Simulation summary

tetragonal Ba-Ag-Ga compound BaAgGa3 (space group #107), +0.8% equibiaxial strain in (001) / BLYP / volume: 26.0 Å³ per atom
tI16-B2CO / AFQMC / cohesive energy: 6.571 eV/atom
orthorhombic MgScTiCSn (space group #47) / GGA-PBEsol / bulk modulus: 112 GPa
cubic sodium arsenide (Na3As) (space group #221) / LDA (remark: doubtful: the gap is so narrow that the bands may be inverted) / mean electron effective mass: 0.15 electron masses